Calculated properties

formula  space group  system  method  remark  result
trigonal RbGaSbH  No. 156  (11-20) face, 4.4 Å thick  r2SCAN+D4  -  CBM depth below vacuum 2.5 eV
LaIrAl  -  (010) thin film, slab thickness of about 8 Å, indexed in the ordered cell, Al atoms nearest the surface replaced with Ga  DFT (PBEsol)  -  E_vac − EF 3.1 eV
tetragonal YAu2Al2  No. 139  (100) face, 8.2 Å thick  MACE-MPA-0 (machine-learned potential)  -  specific surface energy 1.1 J m-2
orthorhombic NbW3S2Se6  No. 44  -  HSE06+D3(BJ)  -  electronic DOS in a window of about ±0.4 eV centered on the Fermi energy 0.270 states/eV per atom
monoclinic HfMnO4  No. 13  (010) face, 5.1 Å thick  DFT (PBEsol)  not the ground state  specific surface energy 0.9 J m-2
tetragonal ordered In0.8Ga0.2As  No. 82  (100) face, 19.0 Å thick  MACE-MPA-0 (machine-learned potential)  -  specific surface energy 0.7 J m-2
orthorhombic Ca3VN3  No. 63  point defect Ti_V, 1/4 substitution  HISS  -  computed largest gap near EF 1.807 eV; computed HOMO-LUMO gap 1.807 eV; M_tot per cell 1 μ_B; largest atomic spin magnetic moment 0.402 μ_B
orthorhombic ordered AlP0.2Sb0.8  No. 44  point defect Sb_P^{0}, 70 atoms per supercell  DFT (PBEsol)  -  computed largest gap near EF 0.756 eV; computed HOMO-LUMO gap 0.756 eV